Simulation summary

(110)-oriented Ni2AlGe3 surface [C2221, orthorhombic] by the study of adsorption in the RPA (on RPBE's orbitals and structures) => energy of H on one atom less that at its best other site, in the RPA 0.21 eV